First-principles data

Compound & Space group & System & Theory & Remark & Result \\
\hline
hafnium oxide & Pca2_1 & (100) slab, 7.8-Å-thick slab & DFT (PBEsol) & doubtful: a label or description may not fit the structure that was computed & surface energy 1.5 J/m² \\
PbSiGe2 & P3m1 & neutral Si-on-Ge antisite (next to 1 Pb and 3 Si), 32-atom cell, from the pure elements & PET-OMat-S (machine-learned potential) & - & formation energy 0.3 eV \\